[rev-vdW-DF2] TaBr5 (Pnma): minimum Br-Ta distance = 2.431 Å